r²SCAN+rVV10 predicts that the (10-10) surface of Os2U in P6_3/mmc, hexagonal (slab thickness = 14.0 Å) has a surface energy of 3.0 J m-2.

HISS gives the (001) surface of Co4TiGe6 in I-42m, tetragonal (slab thickness = 12.7 Å) an E_vac − E_F of 5.1 eV.

r2SCAN meta-GGA predicts that the (100) surface of MgZn2S2Se in Imm2 (9.7 Å film) has a theoretical band gap of 2.9 eV.

DFT-LDA gives a Cs atom occupying a K lattice site (Cs(K)) (next to 7 K and 4 P) in AuK5P2 in P6_3/mmc, hexagonal (sublattice concentration 1/30) a theoretical maximum gap around the Fermi energy of 0.324 eV and a theoretical gap between the highest occupied and lowest unoccupied levels of 0.324 eV.

r2SCAN meta-GGA gives a Bi atom occupying a Ca lattice site (Bi(Ca)) (next to 5 Br and 1 Cl) in ordered CaBr1.5Cl0.5 in Pm, monoclinic (sublattice concentration 1/8) a length of lattice vector a of 6.413 Å, a unit-cell edge length b of 4.331 Å, a lattice parameter c of 6.962 Å, an average distance from the dopant site to its 6 nearest neighbors of 3.129 Å and a volumetric strain based on volume per atom of 1.167 %.

GGA-PBEsol gives a neutral Mg-on-In antisite in Mg2In3GaO8 in R-3m (56-atom cell) (remark: doubtful: the moment doesn't fit the electron count, so bands are partly filled on this k-mesh) a theoretical maximum gap around the Fermi energy of 2.061 eV and a theoretical gap between the highest occupied and lowest unoccupied levels of 0.000 eV.

HISS predicts that a neutral Cu-on-As antisite in Pd2CuAs in Fm-3m (32-atom cell) has a density of states N(E) averaged over approximately E_F ± 0.4 eV of 0.296 states/eV per atom.

HSE06 hybrid DFT predicts that the (010) surface of Pb3CdSnTe5 in Cm (6.7 Å film) has a theoretical band gap of 0.8 eV.